Formula & System & Method & Remark & Quadrupole coupling C_Q of ¹⁷O [MHz] \\
\hline
amorphous InGaZnO4 of low density (5.24 g/cm³) & O atom (bonded to 1 In, 1 Ga and 1 Zn; 2.71 Å from the defect) at an O vacancy holding one H (charge +1; as H on metal; the missing O was bonded to 2 In, 1 Ga and 1 Zn; nearest metals Ga at 1.8 Å, Zn at 2.0 Å, In at 2.5 Å, In at 3.1 Å and In at 3.7 Å) & HSE06 on r²SCAN geometries & such values missed their lab check; a learned potential made the glass & 5.44 \\